{"compound": "tetragonal AlW4Ta3", "space_group": "I4/mmm", "method": "GGA-PBE", "density [g/cm³]": 16.12, "energy above competing phases [meV/atom]": 152, "cohesive energy [eV/atom]": 7.67, "states at Fermi level [per eV per atom]": 0.89}
{"compound": "hexagonal AlRh3LaSi", "space_group": "P-6m2", "system": "element: La", "method": "PET-MAD, harmonic (on a structure that the potential relaxed and DFT didn't)", "lowest optical phonon at Γ (negative if imaginary) by a learned potential [cm⁻¹]": 46, "highest phonon at Γ without the LO shift by a learned potential [cm⁻¹]": 386, "lowest phonon among the waves that double the cell (negative if imaginary) by a learned potential [cm⁻¹]": -91, "most imaginary phonon (negative, or 0 if there is none) by a learned potential [cm⁻¹]": -91, "top of the phonon spectrum by a learned potential [cm⁻¹]": 414}